Calculated properties

C-type (bixbyite) In2O3(111) without adsorbates, surface In atom (bonded to 5 O, and to I of the adsorbate; 1.0 Å below the adsorbate-free surface's top heavy atom) beside reacted SiH2I2 (split into H2ISi (on O) and I (on In)), adsorption density 0.56 nm⁻²
functional: HSE06 ΔSCF on r2SCAN+rVV10 geometries
remark: its lab check passed, but had no case like this; its calibration, in a metal, may not carry over; other products may be lower
EB(In 3d5/2) (adsorbate-free surface E_vac = 0, calibrated to one experimental line): 449.54 eV